DFT results

r2SCAN+SOC gives ordered Ba0.5Sr1.5Pb (#26) a spin-orbit-induced spin splitting in the valence band of 10 meV, a VB spin-splitting coefficient α of 0.42 eV Å, a CB spin splitting of 0.00 meV and a coefficient α of the linear-in-k spin splitting in the conduction band of 0.23 eV Å.
r2SCAN+SOC predicts that AuRb5H4 (#12) has a spin-orbit-induced spin splitting in the valence band of 0.00 meV, a VB spin-splitting coefficient α of 0.00 eV Å, a CB spin splitting of 0.00 meV and a coefficient α of the linear-in-k spin splitting in the conduction band of 0.00 eV Å.
r2SCAN+SOC gives AlInBa2Te5 (#36) a spin-orbit-induced spin splitting in the valence band of 0.00 meV, a VB spin-splitting coefficient α of 0.08 eV Å and a CB spin splitting of 15 meV.
r2SCAN+SOC gives C14H12O3 (#2) a spin-orbit-induced spin splitting in the valence band of 0.00 meV, a VB spin-splitting coefficient α of 0.00 eV Å, a CB spin splitting of 0.00 meV and a coefficient α of the linear-in-k spin splitting in the conduction band of 0.00 eV Å.
r2SCAN+SOC gives LuIn(BO3)2 (R-3) a spin-orbit-induced spin splitting in the valence band of 0.00 meV, a VB spin-splitting coefficient α of 0.00 eV Å, a CB spin splitting of 0.00 meV and a coefficient α of the linear-in-k spin splitting in the conduction band of 0.00 eV Å.
r2SCAN+SOC predicts that KCaN3H6 (#14) has a spin-orbit-induced spin splitting in the valence band of 0.00 meV, a VB spin-splitting coefficient α of 0.00 eV Å, a CB spin splitting of 0.00 meV and a coefficient α of the linear-in-k spin splitting in the conduction band of 0.00 eV Å.
r2SCAN+SOC gives Ba4In2Te2S5 (P4/mbm) a spin-orbit-induced spin splitting in the valence band of 0.00 meV, a VB spin-splitting coefficient α of 0.00 eV Å, a CB spin splitting of 0.00 meV and a coefficient α of the linear-in-k spin splitting in the conduction band of 0.00 eV Å.
r2SCAN+SOC gives C9H12N2O (#4) a spin-orbit-induced spin splitting in the valence band of 0.00 meV and a CB spin splitting of 0.00 meV.
r2SCAN+SOC predicts that C24H42As2Cl2Pd (#2) has a spin-orbit-induced spin splitting in the valence band of 0.00 meV, a VB spin-splitting coefficient α of 0.00 eV Å, a CB spin splitting of 0.00 meV and a coefficient α of the linear-in-k spin splitting in the conduction band of 0.00 eV Å.
r2SCAN+SOC predicts that C34H24N6O10Zn2 (#2) has a spin-orbit-induced spin splitting in the valence band of 0.00 meV, a VB spin-splitting coefficient α of 0.00 eV Å, a CB spin splitting of 0.00 meV and a coefficient α of the linear-in-k spin splitting in the conduction band of 0.00 eV Å.
r2SCAN+SOC gives AgSO3 (P21/c) a spin-orbit-induced spin splitting in the valence band of 0.00 meV, a VB spin-splitting coefficient α of 0.00 eV Å, a CB spin splitting of 0.00 meV and a coefficient α of the linear-in-k spin splitting in the conduction band of 0.00 eV Å.
r2SCAN+SOC predicts that NaTlGeF6 (P312) has a spin-orbit-induced spin splitting in the valence band of 2 meV, a CB spin splitting of 11 meV and a coefficient α of the linear-in-k spin splitting in the conduction band of 0.20 eV Å.
r2SCAN+SOC predicts that PtCa2O4 (#61) has a spin-orbit-induced spin splitting in the valence band of 0.00 meV, a VB spin-splitting coefficient α of 0.00 eV Å, a CB spin splitting of 0.00 meV and a coefficient α of the linear-in-k spin splitting in the conduction band of 0.00 eV Å.
r2SCAN+SOC gives C20H14N4 (P-1) a spin-orbit-induced spin splitting in the valence band of 0.00 meV, a VB spin-splitting coefficient α of 0.00 eV Å, a CB spin splitting of 0.00 meV and a coefficient α of the linear-in-k spin splitting in the conduction band of 0.00 eV Å.
r2SCAN+SOC gives TiMgRb2S4 (#82) a spin-orbit-induced spin splitting in the valence band of 26 meV and a CB spin splitting of 0.00 meV.
r2SCAN+SOC gives C5H8N2O (P-1) a spin-orbit-induced spin splitting in the valence band of 0.00 meV, a VB spin-splitting coefficient α of 0.00 eV Å, a CB spin splitting of 0.00 meV and a coefficient α of the linear-in-k spin splitting in the conduction band of 0.00 eV Å.
r2SCAN+SOC gives double perovskite ReSr2LiO6 (#87) a spin-orbit-induced spin splitting in the valence band of 0.00 meV, a VB spin-splitting coefficient α of 0.00 eV Å, a CB spin splitting of 0.00 meV and a coefficient α of the linear-in-k spin splitting in the conduction band of 0.00 eV Å.
r2SCAN+SOC predicts that Zn2NaRb3H8 (#164) has a spin-orbit-induced spin splitting in the valence band of 0.00 meV, a VB spin-splitting coefficient α of 0.00 eV Å, a CB spin splitting of 0.00 meV and a coefficient α of the linear-in-k spin splitting in the conduction band of 0.00 eV Å.
r2SCAN+SOC predicts that CaSbF5 (#15) has a spin-orbit-induced spin splitting in the valence band of 0.00 meV, a VB spin-splitting coefficient α of 0.00 eV Å, a CB spin splitting of 0.00 meV and a coefficient α of the linear-in-k spin splitting in the conduction band of 0.00 eV Å.
r2SCAN+SOC predicts that BaCN2 (P3121) has a spin-orbit-induced spin splitting in the valence band of 10 meV and a CB spin splitting of 0.00 meV.
r2SCAN+SOC gives BaLaAuS3 (Pnma) a spin-orbit-induced spin splitting in the valence band of 0.00 meV, a VB spin-splitting coefficient α of 0.00 eV Å, a CB spin splitting of 0.00 meV and a coefficient α of the linear-in-k spin splitting in the conduction band of 0.00 eV Å.
r2SCAN+SOC gives Cu2CeNa2S4 (#12) a spin-orbit-induced spin splitting in the valence band of 0.00 meV, a VB spin-splitting coefficient α of 0.00 eV Å, a CB spin splitting of 0.00 meV and a coefficient α of the linear-in-k spin splitting in the conduction band of 0.00 eV Å.
r2SCAN+SOC gives orthorhombic lithium gallium selenide a spin-orbit-induced spin splitting in the valence band of 0.00 meV, a VB spin-splitting coefficient α of 0.12 eV Å and a CB spin splitting of 0.00 meV.
r2SCAN+SOC gives BiCa3Te (#64) a spin-orbit-induced spin splitting in the valence band of 0.00 meV, a VB spin-splitting coefficient α of 0.00 eV Å, a CB spin splitting of 0.00 meV and a coefficient α of the linear-in-k spin splitting in the conduction band of 0.00 eV Å.